DFT results

| compound | space group | case | theory | remark | result |
|---|---|---|---|---|---|
| MgZnO2 | P-4m2 | - | rSCAN | doubtful: it includes the strain energy of another functional's geometry | ΔEf -2.3 eV/atom |
| W2SeTe3 | P21/m | - | PET-OMAD-S (machine-learned potential) | doubtful: it includes the strain energy of another functional's geometry | ΔEf -0.2 eV/atom |
| ordered ZnSe₀.₄Te₀.₆ | C2/m | - | GGA-PBE | - | average volume per atom 22 Å³/atom |
| PtS₂Se₂Sn | P3m1 | +1.12% shear strain between [11-20] and [0001] | rev-vdW-DF2 | - | mean distance to the closest neighbouring atom 2.555 Å; minimum first-shell coordination distance d_min of Sn 2.614 Å; longest Sn bond length in the first coordination shell 2.701 Å |
| ordered Mg₀.₇₅Cd₀.₁₂₅Zn₀.₁₂₅O | C2/m | +0.75% uniaxial strain along [100] | vdW-DF | - | conduction-band effective mass 0.33 m₀ |
| K3Re2OBr10 | I4/mmm | -1% uniaxial strain along [001] | GGA-PBEsol | - | average volume per atom 30 Å³/atom |
| As₂Ga₃P | P3m1 | +1.5% biaxial strain in the (0001) plane | PET-MAD-S 1.6 (machine-learned potential) | without LO-TO splitting | highest-frequency Γ mode without LO–TO splitting 346 cm^-1 |
| MgCdZn2S4 | P3m1 | +0.5% biaxial strain in the (0001) plane | MACE-MPA-0 (machine-learned potential) | - | average volume per atom 23 Å³/atom |